Calculated properties

When an isolated pair of neutral V and As atoms (lowest electronic state found, relative to the separate atoms) is calculated with scalar-relativistic PBE0 (remark: not checked against measurements), the interatomic potential energy U(r) at r = 1.2 Å is 42.15 eV, the interatomic potential energy U(r) at r = 1.3 Å is 26.37 eV, the interatomic potential energy U(r) at r = 1.4 Å is 16.36 eV, the interatomic potential energy U(r) at r = 1.5 Å is 9.867 eV, the interatomic potential energy U(r) at r = 1.6 Å is 5.291 eV and the interatomic potential energy U(r) at r = 1.8 Å is 0.218 eV.
We ran scalar-relativistic ωB97M-V on an isolated Sc⁰–Ga⁰ atom pair (most stable electronic state found, E = 0 for the dissociated atoms) (remark: not checked against measurements) and found that its interatomic potential energy U(r) at r = 0.5 Å is 1166.5 eV, its interatomic potential energy U(r) at r = 0.6 Å is 623.1 eV, its interatomic potential energy U(r) at r = 0.7 Å is 363.7 eV, its interatomic potential energy U(r) at r = 0.8 Å is 227.7 eV, its interatomic potential energy U(r) at r = 0.9 Å is 148.2 eV and its interatomic potential energy U(r) at r = 1 Å is 97.67 eV.
We ran scalar-relativistic Hartree-Fock on an isolated Be⁰–Mn⁰ atom pair (most stable electronic state found, E = 0 for the dissociated atoms) (remark: not checked against measurements) and found that its interatomic potential energy U(r) at r = 0.1 Å is 7337.2 eV, its interatomic potential energy U(r) at r = 0.125 Å is 5151.9 eV, its interatomic potential energy U(r) at r = 0.15 Å is 3796.5 eV, its interatomic potential energy U(r) at r = 0.2 Å is 2229.9 eV, its interatomic potential energy U(r) at r = 0.25 Å is 1390.8 eV and its interatomic potential energy U(r) at r = 0.3 Å is 909.7 eV.
When an isolated pair of neutral C and Xe atoms (lowest electronic state found, relative to the separate atoms) is calculated with scalar-relativistic LDA (remark: not checked against measurements), the interatomic potential energy U(r) at r = 1.6 Å is 3.610 eV, the interatomic potential energy U(r) at r = 1.8 Å is 0.753 eV, the interatomic potential energy U(r) at r = 2 Å is -0.346 eV, the interatomic potential energy U(r) at r = 2.2 Å is -0.701 eV and the interatomic potential energy U(r) at r = 2.4 Å is -0.736 eV.